{"compound": "intermetallic W2Ru2Cu3Ni", "space_group": "Fmmm, orthorhombic", "method": "RPA@r²SCAN", "formation energy [eV per atom]": 0.2}